Formula  Case  Theory  Remark  Zirconium-91 principal hyperfine coupling (smallest in magnitude) [MHz]  A(⁹¹Zr) principal value (middle in magnitude) [MHz]  Largest-magnitude principal value of the ⁹¹Zr hyperfine tensor [MHz]
m-zirconium(IV) oxide  complex formed by the O self-interstitial and a Nb atom occupying a Zr lattice site (O(i)–Nb(Zr)), charge 0, spin 1/2, about C1 symmetry, nucleus: Zr with 8 O at 2.05 to 2.38 Å, 2.19 Å from the atom with the most spin  hybrid DFT (HSE06)  this charge is never the stable one; the isotropic part is numerically unsure by about 3 MHz; the isotropic part lacks core polarization  11.3  12.3  13.3
monoclinic hafnium(IV) oxide  complex formed by an interstitial H atom and a Zr atom occupying a Hf lattice site (H(i)–Zr(Hf)), charge 0, spin 1/2, about C1 symmetry, nucleus: Zr with 7 O at 2.14 to 2.25 Å and 1 H at 2.34 Å, part of the defect and with the most spin  hybrid DFT (HSE06)  hardly checked against measurements for such a metal; this charge is never the stable one; much of the isotropic part may be the PAW potential's error; the isotropic part is numerically unsure by about 3 MHz; the orbital term is left out, and may be large; the isotropic part lacks core polarization  54.0  86.7  108